Computed values

amorphous Ga-Zn oxide (Ga:Zn = 1:5), Zn atom (bonded to 3 O; to 4 O without the defect; 3.24 Å from the defect) at interstitial H (charge -1; as H on metal; nearest metals Zn at 1.6 Å, Ga at 1.7 Å, Ga at 3.1 Å, Zn at 3.2 Å and Zn at 3.4 Å) by r2SCAN (remark: such values missed their lab check; a learned potential made the glass; usually not the lowest form at this charge) => quadrupole coupling C_Q of ⁶⁷Zn 58.8 MHz, field-gradient asymmetry η 0.28
In-Ga-Zn oxide (amorphous, 2:1:3 metal atomic ratio), Zn atom (bonded to 5 O; 3.45 Å from the defect) at an O vacancy (charge +2; the missing O was bonded to 2 In and 1 Zn; nearest metals Zn at 2.3 Å, In at 2.3 Å, In at 2.8 Å, In at 3.1 Å and In at 3.2 Å) by LAK on r2SCAN geometries (remark: such values missed their lab check; a learned potential made the glass) => quadrupole coupling C_Q of ⁶⁷Zn -8.7 MHz
amorphous oxide of Ga and Zn in the atomic ratio 1:1, Zn atom (bonded to 3 O and 1 H; to 4 O without the defect; 1.72 Å from the defect) at interstitial H (charge -1; as H on metal; nearest metals Zn at 1.7 Å, Zn at 1.7 Å, Zn at 3.2 Å, Ga at 3.3 Å and Ga at 3.3 Å) by LAK on r2SCAN geometries (remark: such values missed their lab check; a learned potential made the glass; usually not the lowest form at this charge) => quadrupole coupling C_Q of ⁶⁷Zn -10.4 MHz
amorphous Ga-Zn oxide (Ga:Zn = 1:2), Zn atom (bonded to 4 O at 1.95 to 1.98 Å), defect-free, quenched sample 4 by LAK on r2SCAN geometries (remark: such values missed their lab check; a learned potential made the glass; the sign means little, as η is near 1) => quadrupole coupling C_Q of ⁶⁷Zn 10.6 MHz
amorphous oxide of In and Zn in the atomic ratio 1:5, Zn atom (bonded to 4 O at 1.92 to 1.98 Å) (the lower in coupling of 2 such), defect-free, quenched sample 3 by LAK on r2SCAN geometries (remark: such values missed their lab check; a learned potential made the glass) => quadrupole coupling C_Q of ⁶⁷Zn 11.8 MHz
amorphous oxide of In and Zn in the atomic ratio 1:2, Zn atom (neighbours O at 1.97, 1.98, 1.98 and 2.01 Å; nearest metal Zn at 2.90 Å; 3.42 Å from the defect) at interstitial H (charge +1; as a hydroxyl; nearest metals Zn at 2.3 Å, In at 2.5 Å, In at 2.6 Å, In at 2.8 Å and In at 2.9 Å) by HSE06 on r2SCAN geometries (remark: such values missed their lab check; a learned potential made the glass) => quadrupole coupling C_Q of ⁶⁷Zn 8.5 MHz, field-gradient asymmetry η 0.76
amorphous oxide of Ga and Zn in the atomic ratio 2:1, Zn atom (bonded to 4 O at 1.95 to 2.09 Å), defect-free, quenched sample 7 by LAK on r2SCAN geometries (remark: such values missed their lab check; a learned potential made the glass) => quadrupole coupling C_Q of ⁶⁷Zn 34.0 MHz
In-Ga-Zn oxide (amorphous, 1:3:6 metal atomic ratio), Zn atom (bonded to 4 O; 2.89 Å from the defect) at an O vacancy (charge +2; the missing O was bonded to 1 In, 1 Ga and 2 Zn; nearest metals Ga at 2.2 Å, Zn at 2.2 Å, Zn at 2.3 Å, In at 2.5 Å and Zn at 2.9 Å) by r2SCAN (remark: such values missed their lab check; a learned potential made the glass) => quadrupole coupling C_Q of ⁶⁷Zn -22.4 MHz, field-gradient asymmetry η 0.38
In-Ga-Zn oxide (amorphous, 5:1:6 metal atomic ratio), Zn atom (neighbours O at 1.97, 1.98 and 1.98 Å; H at 1.59 Å; nearest metal Zn at 2.84 Å; 1.59 Å from the defect) at an O vacancy with one H 2.5 Å away (charge -1; as H on metal; the missing O was bonded to 2 In and 2 Zn; the metals nearest to the vacant site are In at 1.6 Å, In at 1.9 Å, In at 2.5 Å, Zn at 2.5 Å and Zn at 2.8 Å) by HSE06 on r2SCAN geometries (remark: such values missed their lab check; a learned potential made the glass; it may ionize in a larger cell; metals trap two of the electrons, and in HSE06 such forms are almost never as stable as charge +1; includes a lasting rearrangement of the glass) => quadrupole coupling C_Q of ⁶⁷Zn 12.5 MHz, field-gradient asymmetry η 0.07
amorphous oxide of In and Zn in the atomic ratio 1:3, Zn atom (bonded to 4 O; 2.49 Å from the defect) at two interstitial H from a split H2 (charge 0; as one H on metal and a hydroxyl; the metals nearest to either H are Zn at 1.6 Å, Zn at 1.7 Å, Zn at 2.5 Å, Zn at 2.5 Å and In at 2.7 Å) by r2SCAN (remark: such values missed their lab check; a learned potential made the glass; includes a lasting rearrangement of the glass) => quadrupole coupling C_Q of ⁶⁷Zn -14.9 MHz, field-gradient asymmetry η 0.54